{"compound": "bare alpha-quartz SiO2(0001) capped by Si–O–Si bridges", "system": "one impact of a neutral 25 eV Ne atom, incident along the normal, aimed at a point 0.1 Å from the highest Si atom, on a line that passes 1.57 Å from O at the top and 1.51 Å from O 0.1 Å below the top, slab at 0 K", "method": "r²SCAN molecular dynamics", "remark": "not checked against measurements; one trajectory, not a mean", "kinetic energy of the scattered Ne [eV]": 5.88, "fraction of incident energy retained by the reflected Ne [%]": 23.5, "polar exit angle θ_f of scattered Ne, measured from the normal [degrees]": 12, "scattering angle θ of reflected neon (from the direction of incidence) [degrees]": 168}